Calculated properties

We ran SevenNet-0+D3(BJ) (machine-learned potential) on In$_{6}$AlSb$_{7}$ (space group R3, no. 146) and found that its bulk modulus B$_{0}$ is 43 GPa. When Mn$_{2}$Ir$_{4}$InAl (space group P4/mmm, no. 123) is calculated with rVV10, the bulk modulus B$_{0}$ is 203 GPa. We ran DFT (PBEsol) on La$_{3}$Mn$_{2}$N$_{3}$P$_{2}$ (space group I4/mmm, no. 139) and found that its bulk modulus B$_{0}$ is 162 GPa. We ran rVV10 on Lu$_{2}$CCl$_{2}$ (space group P$\bar{3}$m1, no. 164) (on the lattice of Sc2CCl2) and found that its bulk modulus B$_{0}$ is 91 GPa. We ran MACE-MPA-0 (machine-learned potential) on Hf5Ga4 (space group P63/mcm) (on the lattice of Hf5Al4) and found that its bulk modulus B$_{0}$ is 99 GPa. We ran PET-OMat-S (machine-learned potential) on YPt2Zn3 (space group P6/mmm) and found that its bulk modulus B$_{0}$ is 118 GPa. We ran DFT (PBEsol) on V$_{5}$C$_{4}$N (space group R$\bar{3}$m, no. 166) and found that its bulk modulus B$_{0}$ is 330 GPa. We ran DFT (r2SCAN) on Pt$_{3}$Ni$_{3}$Mg$_{2}$ (space group Pmmm, no. 47) and found that its bulk modulus B$_{0}$ is 173 GPa. We ran DFT (r2SCAN) on Al$_{2}$BP$_{2}$As (space group I$\bar{4}$m2, no. 119) and found that its bulk modulus B$_{0}$ is 100 GPa. When ZrCr$_{2}$Pd$_{9}$ (space group P4/mmm, no. 123) is calculated with PET-OMat-S (machine-learned potential), the bulk modulus B$_{0}$ is 142 GPa. We ran DFT (PBEsol) on Fe7Si (space group I4/mmm) and found that its bulk modulus B$_{0}$ is 211 GPa. When ZrIr$_{2}$Au (space group P4/mmm, no. 123) is calculated with DFT (PBEsol), the bulk modulus B$_{0}$ is 256 GPa. When CaIrPd (space group Imma, no. 74) is calculated with PET-OMat-S (machine-learned potential), the bulk modulus B$_{0}$ is 126 GPa. We ran MACE-MPA-0 (machine-learned potential) on In5SnAsP2Te (space group P1) and found that its bulk modulus B$_{0}$ is 47 GPa. When Rb$_{2}$SrZn$_{2}$S$_{4}$ (space group C2/m, no. 12) (on the lattice of Cs2SrZn2S4) is calculated with DFT (PBEsol), the bulk modulus B$_{0}$ is 19 GPa. We ran DFT (PBEsol) on Yb$_{2}$CN$_{2}$Cl$_{2}$ (space group C2/m, no. 12) and found that its bulk modulus B$_{0}$ is 64 GPa.